Simulation summary

With r2SCAN+rVV10, we obtain for a surface Al atom (bonded to 6 Ru and 4 Al, and to Al of the adsorbate; 0.1 Å below the adsorbate-free surface's top heavy atom) beside intact adsorbed Al(NMe2)3 on clean RuAl(110) (adsorption density 1.00 nm⁻²) a length of the shortest aluminum–ruthenium bond of 2.50 Å, a maximum Al–Ru bond length of 2.62 Å, a shortest Al–Al bond length of 2.83 Å, a largest bonded Al–Al distance of 2.97 Å and a d(Al_surf–Al_ads) of 2.73 Å.